Task: estimate the B3LYP-D4/C-PCM result for the first intermediate in the aqueous cleavage of the Si-O bond of Si(OSiH3)2(OH)-OSiH3 (a cluster model of SiO2) by HF with H3PO4 (3 further explicit waters, etchant at 1 mol/L, its parts already together, associative path; at this point: adduct).
Answer: angle between the newly formed bond and the leaving-group bond 92 degrees